DFT results

* Ga6N2P3As (space group P3m1), neutral missing Ga atom (VGa) (next to 3 N and 1 P), cell size N_atoms = 48: HSE12 (remark: doubtful: the moment doesn't fit the electron count, so bands are partly filled on this k-mesh) calculated widest gap near the Fermi level 0.206 eV, calculated gap between filled and empty levels 0.000 eV, net spin moment of the cell 2 μB, largest spin moment on one atom 0.572 μB
* Sn4Si4CGe7 (space group Pm), neutral Si vacancy (site 3 of 4), 32-atom cell: r2SCAN density of states within about 0.4 eV of the Fermi level 0.196 states/eV per atom